First-principles data

r²SCAN predicts that MgNiRh$_{2}$ (space group #123) has an ε″ (interband, 0.5 eV) of 102, an ε″ (interband, 0.75 eV) of 108, an ε″ (interband, 1 eV) of 65, an ε″ (interband, 1.25 eV) of 40, an ε″ (interband, 1.5 eV) of 26 and an ε″ (interband, 2 eV) of 20.

r²SCAN gives SrPd$_{4}$Zn$_{8}$ (space group #139) an ε″ (interband, 3 eV) of 8.1 and an ε″ (interband, 5 eV) of 4.6.

r²SCAN predicts that La$_{5}$InAl$_{5}$ (space group #187) has an ε″ (interband, 0.5 eV) of 65, an ε″ (interband, 0.75 eV) of 44, an ε″ (interband, 1 eV) of 40, an ε″ (interband, 1.25 eV) of 37, an ε″ (interband, 1.5 eV) of 30 and an ε″ (interband, 2 eV) of 24.

r²SCAN gives Zr$_{4}$AuGaC$_{2}$ (space group #187) an ε″ (interband, 3 eV) of 15 and an ε″ (interband, 5 eV) of 9.3.